First-principles data

ZnSiS3 [Cc], ε_[001] = +3%, uniaxial; SevenNet-l3i5 (machine-learned potential); energy difference ΔE with respect to the unstrained lattice 3.909 meV per atom; tension-positive uniaxial stress 1.960 GPa
ordered In0.5Al0.5P [P3m1]; PET-MAD-S 1.6 (machine-learned potential); GH 36.57 GPa; Hill-averaged Young's modulus 93.84 GPa; elastic tensor component C11 124.3 GPa; elastic tensor component C12 53.31 GPa; elastic tensor component C13 35.22 GPa; elastic tensor component C33 153.2 GPa
Ge2Sc2Te5 [P-3m1]; HSEsol; theoretical minimum direct band gap 1.151 eV
Ni2AgSn [Fm-3m]; GGA-PBE; softest optical mode frequency at q = 0 (negative if unstable) 138.6 cm-1
Ti2HfMoC4 [P2/m], +3.6% uniaxial strain along [001]; PET-OMat-S (machine-learned potential); volume 11.0 Å^3/atom
In5NP3As [Cm]; PET-OMat-S (machine-learned potential); volume 24.6 Å^3/atom
ordered Zn0.5Cd0.5Te [P-4m2], +3.6% equibiaxial strain in (001), other strain components zero; PBE0; theoretical minimum direct band gap 2.345 eV
RuNiSi4 [R-3m]; SevenNet-l3i5 (machine-learned potential); softest optical mode frequency at q = 0 (negative if unstable) 65.25 cm-1
CoNiSi4 [C2/m], -3.6% uniaxial strain along [100]; GFN1-xTB (tight binding); energy difference ΔE with respect to the unstrained lattice 6.548 meV per atom; tension-positive uniaxial stress -4.512 GPa
MgNiTi4O8 [F-43m]; PET-OMat-S (machine-learned potential); GH 55.09 GPa; Hill-averaged Young's modulus 147.5 GPa; elastic tensor component C11 197.6 GPa; elastic tensor component C12 130.1 GPa; elastic tensor component C44 76.49 GPa; Poisson's ratio (Voigt–Reuss–Hill average) 0.339
Ge2CO6 [C2], -0.8% equibiaxial strain in (001); GGA-PBEsol; energy difference ΔE with respect to the unstrained lattice 0.594 meV per atom; average in-plane stress (tensile positive) -0.915 GPa
Ti3Ta3C4N2 [P4mm]; r²SCAN (remark: doubtful: it includes the strain energy of another functional's geometry); E_f -1.14 eV atom⁻¹